Computed values

| compound | symmetry | theory | remark | ΔH$_f$ [eV per atom] |
|---|---|---|---|---|
| Ta$_3$TiC$_2$ | #6 | LDA | doubtful: it includes the strain energy of another functional's geometry | -0.62 |